1. AsBaO6Rh in P312: r2SCAN meta-GGA vibrational free energy (50 K) 70 meV/atom, vibrational free energy (100 K) 68 meV/atom, vibrational free energy (200 K) 58 meV/atom, vibrational free energy (298 K) 41 meV/atom, vibrational free energy (600 K) -45 meV/atom, vibrational free energy (1000 K) -214 meV/atom
2. MnCrGeO6 in P42nm: r2SCAN+U vibrational free energy (50 K) 81 meV/atom, vibrational free energy (100 K) 81 meV/atom, vibrational free energy (200 K) 76 meV/atom, vibrational free energy (298 K) 65 meV/atom, vibrational free energy (600 K) -1 meV/atom, vibrational free energy (1000 K) -142 meV/atom
3. RbAuH4 in C2/c: r2SCAN meta-GGA vibrational free energy (50 K) 137 meV/atom, vibrational free energy (100 K) 132 meV/atom, vibrational free energy (200 K) 116 meV/atom, vibrational free energy (298 K) 94 meV/atom, vibrational free energy (600 K) 0.0 meV/atom, vibrational free energy (1000 K) -168 meV/atom
4. Pd2SnO6 in C2/m: r2SCAN+rVV10 vibrational free energy (50 K) 76 meV/atom, vibrational free energy (100 K) 74 meV/atom, vibrational free energy (200 K) 67 meV/atom, vibrational free energy (298 K) 54 meV/atom, vibrational free energy (600 K) -20 meV/atom, vibrational free energy (1000 K) -174 meV/atom
5. RbVF4·2H2O in C2/c: r2SCAN+U vibrational free energy (50 K) 141 meV/atom, vibrational free energy (100 K) 139 meV/atom, vibrational free energy (200 K) 128 meV/atom, vibrational free energy (298 K) 112 meV/atom, vibrational free energy (600 K) 30 meV/atom, vibrational free energy (1000 K) -124 meV/atom
6. Ba2FeO6Sc in Fm-3m: r2SCAN+U vibrational free energy (50 K) 56 meV/atom, vibrational free energy (100 K) 55 meV/atom, vibrational free energy (200 K) 45 meV/atom, vibrational free energy (298 K) 27 meV/atom, vibrational free energy (600 K) -66 meV/atom, vibrational free energy (1000 K) -246 meV/atom
7. Al8Fe5 in I-43m: r2SCAN meta-GGA vibrational free energy (50 K) 47 meV/atom, vibrational free energy (100 K) 45 meV/atom, vibrational free energy (200 K) 33 meV/atom, vibrational free energy (298 K) 13 meV/atom, vibrational free energy (600 K) -91 meV/atom, vibrational free energy (1000 K) -287 meV/atom
8. Cl6PtRb2 in Fm-3m: r2SCAN+rVV10 vibrational free energy (50 K) 28 meV/atom, vibrational free energy (100 K) 22 meV/atom, vibrational free energy (200 K) -2 meV/atom, vibrational free energy (298 K) -36 meV/atom, vibrational free energy (600 K) -185 meV/atom, vibrational free energy (1000 K) -442 meV/atom
9. ordered W0.75Mo0.25SeS in P-6m2: r2SCAN+rVV10 vibrational free energy (50 K) 44 meV/atom, vibrational free energy (100 K) 42 meV/atom, vibrational free energy (200 K) 29 meV/atom, vibrational free energy (298 K) 7 meV/atom, vibrational free energy (600 K) -102 meV/atom, vibrational free energy (1000 K) -305 meV/atom
10. GeO5Y2 in C2/c: r2SCAN meta-GGA vibrational free energy (50 K) 66 meV/atom, vibrational free energy (100 K) 65 meV/atom, vibrational free energy (200 K) 55 meV/atom, vibrational free energy (298 K) 38 meV/atom, vibrational free energy (600 K) -51 meV/atom, vibrational free energy (1000 K) -223 meV/atom
11. BPSe4 in I222: r2SCAN+rVV10 vibrational free energy (50 K) 46 meV/atom, vibrational free energy (100 K) 41 meV/atom, vibrational free energy (200 K) 22 meV/atom, vibrational free energy (298 K) -7 meV/atom, vibrational free energy (600 K) -133 meV/atom, vibrational free energy (1000 K) -358 meV/atom
12. B2BaF2O6Zn3 in P-3: r2SCAN meta-GGA vibrational free energy (50 K) 79 meV/atom, vibrational free energy (100 K) 77 meV/atom, vibrational free energy (200 K) 67 meV/atom, vibrational free energy (298 K) 49 meV/atom, vibrational free energy (600 K) -40 meV/atom, vibrational free energy (1000 K) -210 meV/atom
13. InMoO4 in C2/c: r2SCAN+U vibrational free energy (50 K) 67 meV/atom, vibrational free energy (100 K) 66 meV/atom, vibrational free energy (200 K) 57 meV/atom, vibrational free energy (298 K) 41 meV/atom, vibrational free energy (600 K) -45 meV/atom, vibrational free energy (1000 K) -215 meV/atom
14. Cu2HgS2Se2Sn in C2: r2SCAN meta-GGA vibrational free energy (50 K) 27 meV/atom, vibrational free energy (100 K) 21 meV/atom, vibrational free energy (200 K) -3 meV/atom, vibrational free energy (298 K) -38 meV/atom, vibrational free energy (600 K) -189 meV/atom, vibrational free energy (1000 K) -448 meV/atom
15. Cu2S4SiSr in I-42m: r2SCAN meta-GGA vibrational free energy (50 K) 39 meV/atom, vibrational free energy (100 K) 34 meV/atom, vibrational free energy (200 K) 16 meV/atom, vibrational free energy (298 K) -13 meV/atom, vibrational free energy (600 K) -142 meV/atom, vibrational free energy (1000 K) -371 meV/atom
16. CoO6TeZn2 in C2/c: r2SCAN+U vibrational free energy (50 K) 67 meV/atom, vibrational free energy (100 K) 66 meV/atom, vibrational free energy (200 K) 57 meV/atom, vibrational free energy (298 K) 41 meV/atom, vibrational free energy (600 K) -44 meV/atom, vibrational free energy (1000 K) -213 meV/atom
17. LaMoO4 in Cmcm: r2SCAN+U vibrational free energy (50 K) 62 meV/atom, vibrational free energy (100 K) 60 meV/atom, vibrational free energy (200 K) 49 meV/atom, vibrational free energy (298 K) 29 meV/atom, vibrational free energy (600 K) -67 meV/atom, vibrational free energy (1000 K) -249 meV/atom
18. Zn3GaB6PO12 in R3m: r2SCAN meta-GGA vibrational free energy (50 K) 107 meV/atom, vibrational free energy (100 K) 106 meV/atom, vibrational free energy (200 K) 101 meV/atom, vibrational free energy (298 K) 91 meV/atom, vibrational free energy (600 K) 33 meV/atom, vibrational free energy (1000 K) -93 meV/atom
19. triple perovskite Ba3CoNb2O9: r2SCAN+U vibrational free energy (50 K) 56 meV/atom, vibrational free energy (100 K) 53 meV/atom, vibrational free energy (200 K) 42 meV/atom, vibrational free energy (298 K) 22 meV/atom, vibrational free energy (600 K) -78 meV/atom, vibrational free energy (1000 K) -268 meV/atom
20. LuNaP2S6 in P-1: r2SCAN meta-GGA vibrational free energy (50 K) 46 meV/atom, vibrational free energy (100 K) 42 meV/atom, vibrational free energy (200 K) 26 meV/atom, vibrational free energy (298 K) 1 meV/atom, vibrational free energy (600 K) -117 meV/atom, vibrational free energy (1000 K) -332 meV/atom
21. Ca9O2F14 in P-3: r2SCAN meta-GGA vibrational free energy (50 K) 48 meV/atom, vibrational free energy (100 K) 47 meV/atom, vibrational free energy (200 K) 36 meV/atom, vibrational free energy (298 K) 16 meV/atom, vibrational free energy (600 K) -85 meV/atom, vibrational free energy (1000 K) -277 meV/atom
22. Ba3CaS4 in Cmmm: r2SCAN+rVV10 vibrational free energy (50 K) 26 meV/atom, vibrational free energy (100 K) 21 meV/atom, vibrational free energy (200 K) -1 meV/atom, vibrational free energy (298 K) -34 meV/atom, vibrational free energy (600 K) -179 meV/atom, vibrational free energy (1000 K) -432 meV/atom
23. CuNi2TeO6 in P1: r2SCAN+U vibrational free energy (50 K) 67 meV/atom, vibrational free energy (100 K) 66 meV/atom, vibrational free energy (200 K) 59 meV/atom, vibrational free energy (298 K) 44 meV/atom, vibrational free energy (600 K) -38 meV/atom, vibrational free energy (1000 K) -202 meV/atom
24. F11PrZr2 in Ibam: r2SCAN meta-GGA vibrational free energy (50 K) 50 meV/atom, vibrational free energy (100 K) 48 meV/atom, vibrational free energy (200 K) 35 meV/atom, vibrational free energy (298 K) 13 meV/atom, vibrational free energy (600 K) -93 meV/atom, vibrational free energy (1000 K) -291 meV/atom